Calculated properties

Task: estimate the HSE06 result for thortveitite-type In2Si2O7 (remark: or more).
Answer: minimum same-k energy spacing from the lowest conduction band to the next near the conduction band minimum in HSE06 3 eV

Task: estimate the r²SCAN result for the (211) surface of Ba2MgTaO6 (space group Fm-3m).
Answer: work function 5.0 eV

Q: What does r²SCAN give for Cu21OTe16 (space group Pm)?
A: The cell volume per atom is 21 Å3/atom.

Task: estimate the r²SCAN result for Cu3NiPd2O6 (space group Pmmm).
Answer: B_0 176 GPa

Q: What does r2SCANh give for the palladium gallium telluride PdGa2Te4 (space group I4/m)?
A: The cell volume per atom is 30 Å3/atom.

Task: estimate the r2SCAN+rVV10 result for CuNOF4 (space group P21/m).
Answer: B_0 48 GPa

Q: What does r2SCAN+U give for the copper tungsten oxide Cu3WO6 (space group Pa-3) (temperature: 300)?
A: The relative weight of four-phonon processes in the scattering of heat-conducting phonons at 300 K (r2SCAN+U Boltzmann transport) is 14.6 % and the phonon mean free path at 50% cumulative lattice thermal conductivity at 300 K (BTE, r2SCAN+U) is 42.0 nm.

Task: estimate the r²SCAN result for the lanthanum tin fluoride LaSnF (space group P4/nmm).
Answer: cell volume per atom 25 Å3/atom

Task: estimate the r²SCAN result for the (110) surface plane of calcium yttrium hafnium nitride CaYHf2N4 (space group Imma).
Answer: work function 1.7 eV

Q: What does HSE06 give for zincblende ZnO (remark: or more)?
A: The minimum same-k energy spacing from the lowest conduction band to the next near the conduction band minimum in HSE06 is 3 eV and the smallest HSE06 direct gap between the first and second conduction bands near the band edge (up to 5 eV) is 5.00 eV.

Task: estimate the r2SCAN, from the optical spectrum result for the W-Al compound WAl4 (space group Cm).
Answer: free-carrier plasma frequency ω_p 2.25 eV

Q: What does r²SCAN give for KNaNbOF5(110) (space group Pna2_1)?
A: The E_vac − E_VBM is 7.2 eV.